Calculated properties

When Pt-site vanadium in PtS<sub>2</sub>O<sub>8</sub> [C2/m] (1 in every 4 substituted) is calculated with RS-DDH, the net spin magnetisation per cell is 1 μ_B and the max. atomic spin moment m<sub>s</sub> is 1.034 μ_B.